Simulation summary

At the r²SCAN level, In4Sc6Y2Ba2O3 (space group I-4m2) shows a formation energy of -1.45 eV/atom.